Formula; Symmetry; Case; Theory; Remark; Result
Cu2C3S3; P-1, #2; aluminum incorporated on the carbon sublattice (AlC) (site 1 of 3), sublattice concentration 1/12; r2SCAN+SOC; doubtful: it includes the strain energy of another functional's geometry; substitution energy 0.36 eV
ThP2S6; P42/m, #84; neutral sulfur vacancy defect (VS) (2-fold site), 36-site supercell, all Δμ = 0 relative to the elemental phases; SOGGA; doubtful: it includes the strain energy of another functional's geometry; formation energy 1.29 eV
Ag2ZrCl6(0001) surface; R-3, #148; slab thickness = 5.8 Å; TASK; -; E_vac − E_CBM 4.02 eV
ScCo2In; P4/mmm, #123; neutral antisite scandium on the indium sublattice (ScIn), 32-site supercell; r2SCAN; -; "mean outward NN displacement Δr around the defect -0.003 Å; greatest distance moved by any host atom 0.065 Å"